formula; symmetry; case; method; remark; ΔE_sub [eV]
Ta2Pt2Se5Te3; P3m1, #156; bromine-on-selenium substitution (site 5 of 5), 1 out of 20; SCAN+rVV10; -; 0.20
Nb5Si3; Fmmm, #69; strontium-on-niobium substitution (site 1 of 3), 1 out of 20; DFT-HSE06; -; 5.78
Sc4ZrN4; I4/m, #87; indium-on-scandium substitution, 1 out of 16; DFT-PBEsol; -; 4.42
HfZrTaSe6; P3m1, #156; bismuth-on-tantalum substitution, 1 out of 4; rVV10; -; 1.23
mcbirneyite (Cu3V2O8); -; gold-on-copper substitution (4-fold site), 1 out of 6; r2SCAN+rVV10; doubtful: it includes the strain energy of another functional's geometry; 1.87
PdAuAg6; P-6m2, #187; zinc-on-gold substitution, 1 out of 6; vdW-DF3-opt1; doubtful: it includes the strain energy of another functional's geometry; -0.02
In3Ga4PAs6; Cm, #8; zinc-on-gallium substitution (site 3 of 4), 1 out of 12; WC; doubtful: it includes the strain energy of another functional's geometry; 0.82
In2Al3PAs4; I-4m2, #119; silicon-on-arsenic substitution (site 1 of 2), 1 out of 12; r2SCAN+SOC; doubtful: it includes the strain energy of another functional's geometry; 2.10